Q: What does GGA-PBEsol give for Li2CaAg2As2 (R-3m)?
A: The E_f is -0.63 eV atom⁻¹.